HSE06 run on Ga vacancy near the interface of Al2O3 on GaN(0001), d = 6.1 Å from interface 1 into GaN, (0001) Ga-face of GaN abutting Al2O3, NN: 4 N (remark: one site in one model; the defect moves or rebonds away from this site; a broken-symmetry spin state; this method missed its lab check) finished: effective correlation energy U for defect charge q = +2 = 0.03 eV, effective correlation energy U for defect charge q = +1 = -0.24 eV
harmonic transition-state theory on RPBE//rev-vdW-DF2 run on elementary step OSiO* + * → SiO* + O* on Ru(10-15) finished: log₁₀ of the forward rate constant kf (s⁻¹) at 200 °C = 2.5, log₁₀ of the forward rate constant kf (s⁻¹) at 300 °C = 4.3, log₁₀ of the forward rate constant kf (s⁻¹) at 400 °C = 5.6, log10 of the site-normalized backward rate constant in s⁻¹ at unit coverages, 300 °C = 1.7
PBEsol on HSE06 geometries run on α-quartz SiO2 [P3221], F on O's site next to interstitial H, charge +1, spin 1/2, about C1 symmetry, nucleus: O with 2 Si at 1.57 to 1.62 Å, 2.25 Å from the atom with the most spin (remark: this charge is never the stable one) finished: isotropic hyperfine parameter a for ¹⁷O = -45.6 MHz, anisotropic part b of the ¹⁷O hyperfine interaction (A∥ = a_iso + 2b) = -10.4 MHz, nuclear quadrupole coupling constant of ¹⁷O = -5.47 MHz, site spin magnetisation (Voronoi-cell integration) = 0.061 electrons
RPBE//rev-vdW-DF2 run on the reaction Ru(Me-amd)* → Ru(CH3NC(CH3)NCH2)* + H* on Ru/Si-terminated CsCl-type RuSi(110), Me-amd: N,N'-dimethylacetamidinate finished: forward barrier Ea,fwd, referenced to the adsorbed reactant = 1.13 eV
ωB97M-V//ωB97X-D3(BJ) run on gas-phase ion-pair formation e⁻ + BMe2(OMe) → BMe(OMe)⁺ + CH3⁻ + e⁻ (remark: not checked against measurements) finished: thermochemical onset at 0 K = 9.96 eV
LC-ωPBE-D3(BJ)/SMD//B3LYP-D4 with no outer waters run on [Cu(NH3)(H2O)2]⁺(aq) + NH3(aq) ⇌ [Cu(NH3)2]⁺(aq) + 2 H2O (remark: the same calculation in ωB97M-V/SMD missed its lab check; the method's mean absolute error on like measurements is 8.8 log units) finished: log K for binding at 25 °C = 9.7
HSE06 on r2SCAN geometries run on melt-quenched amorphous InGaZnO4 (quench rate 270 K/ps), O atom (bonded to 1 Ga and 3 Zn at 1.84 to 2.17 Å), quenched structure 7, no defects (remark: such values missed their lab check; a learned potential made the glass) finished: electric quadrupole coupling constant C_Q of the O-17 nucleus = -3.80 MHz
r2SCAN run on nitrogen incorporated in place of oxygen in an amorphous oxide of In, Ga and Zn in the atomic ratio 3:1:1, charge -1, as a nitride ion, with N bonded to In at 2.07 Å, In at 2.17 Å, In at 2.17 Å, In at 2.23 Å (remark: a learned potential made the glass) finished: highest local vibrational mode frequency of the defect (harmonic, frozen host) = 683 1/cm, net atomic charge of that N from Bader analysis = -1.51 e
B3LYP-D4/C-PCM run on the first intermediate in the aqueous cleavage of the Si-N bond of Si(NH2)2F-NHSiH3 (a cluster model of silicon nitride) by F⁻, 2 further explicit waters, etchant at 1 mol/L, associative path; at this point: adduct finished: Si–N distance to the leaving group = 1.758 Å, Si–O distance to the incoming group = 1.846 Å, angle subtended at the central atom by the added group and the leaving group = 89 deg
HSE06 run on diamond cubic Si [Fd-3m], vacancy complexed with a substitutional zinc dopant, total magnetic moment 0 μB for q = 0 and 1 μB for q = -1 (remark: it has rearranged away from the named sites; such energies were too low in their lab check) finished: Eem for electron capture at q = 0 (vertical, if radiative) = 0.39 eV, E_abs for electron photoemission to the conduction band from q = -1 (vertical) = 0.47 eV, vertical emission energy for recombination of a valence band hole with the defect in charge state -1 = 0.66 eV, vertical excitation energy from the VBM to the defect level, initial charge state 0 = 0.74 eV
transition-state theory on rev-vdW-DF2//r2SCAN+rVV10 run on H-covered Si(001)-2×1, reaction GeCl2(g) + H* → GeHCl2* (insertion in a surface bond) at a surface Ge atom next to Si, 2.36 nm² cell (remark: not checked against measurements) finished: log10 of the first-order rate constant in s⁻¹ for barrier crossing from the adsorbed state at 800 °C = 6.8, log10 of the first-order rate constant in s⁻¹ for barrier crossing from the adsorbed state at 1000 °C = 7.7
r2SCAN+rVV10 run on shorted MIM capacitor with a wurtzite GaN(0001) dielectric and Ni(111) electrodes, 8-cation-layer film, fcc Ni electrodes strained to the film's lattice, monodomain, sharp interfaces (remark: the same calculation in HSE06 missed its lab check; in GaN, electron barriers came out too high and hole barriers too low) finished: EC − EF at the interface that the polarisation points away from = 0.87 eV, Φn (P pointing toward the interface) = 1.40 eV, p-type SBH (polarization away from the interface) = 1.42 eV, EF − EV at the interface that the polarisation points towards = 0.89 eV
r2SCAN-D4/SMD//B3LYP-D4 with no outer waters run on aqueous conversion of [Fe(C6H4N3)(H2O)5]⁺ (octahedral, quintet, ligand bound by 1 ring N) to [Fe(C6H4N3)(H2O)4]⁺ (trigonal bipyramidal, quintet, ligand bound by 1 ring N), balanced by liquid water; ligand, in any protonation state: benzotriazole (remark: not checked against measurements) finished: standard-state Gibbs free energy change (25 °C) = 12.5 kJ mol⁻¹
r2SCAN run on interstitial H in non-crystalline Ga-Zn oxide of metal ratio Ga:Zn = 1:1, hydroxyl form, q = +1, O bound to Ga/Zn at 1.86/1.95 Å, next-closest O to H 2.1 Å away (remark: a learned potential made the glass; this method's wavenumbers just missed their lab check) finished: O-H stretching mode frequency (harmonic) = 3594 1/cm, O–H bond distance = 0.973 Å, Bader atomic charge of H = 0.62 e
r2SCAN+rVV10 run on TiN (100), bare, full inhibitor layer of 1-hexyne (bound by BuCCH → C6H9* + ½ H2), in-plane cell area 1.78 nm², areal density of 5.6 molecules/nm² (remark: its electronic state is in doubt; the full layer is unfavourable at 200 °C and 100 Pa) finished: largest opening diameter after removal of the most weakly bound molecule = 0.3 Å, fractional surface coverage by the molecules' van der Waals spheres = 1, maximum gap diameter, d_max = 0.0 Å, average height of each molecule's highest atom above the surface = 8.6 Å
PBEsol run on cobalt atom replacing aluminum at the Σ3 [1-10](111) symmetric tilt grain boundary in RhAl of CsCl type, Γ = 1/0.61 atoms/nm² (remark: not checked against measurements) finished: segregation energy at the most stable site, relative to a substitutional site in bulk RhAl (negative = favorable segregation) = -0.17 eV